Computed values

Formula, Space group, Method, Absorption of a small sphere in water (400 to 700 nm) [μm²/μm³], Absorption of a small sphere in water (700 to 1350 nm) [μm²/μm³]
Nb3W2Mo2, R-3m, r2SCAN, 11, 3.9
BaAg4Si2, Cmmm, r2SCAN, 22, 9.0
Fe2NiGa, I4/mmm, r2SCAN, 20, 5.1
Ba2Au4Ga3Al, P-4m2, r2SCAN, 23, 5.2
LaPdSn5, P4/mmm, r2SCAN, 12, 2.9
Pd4Au2Zn3, C2/m, r2SCAN, 24, 4.5
Y3Pd7Ge4, C2/m, r2SCAN, 18, 6.2
La3IrGa3Si2, P-62m, r2SCAN, 10, 3.1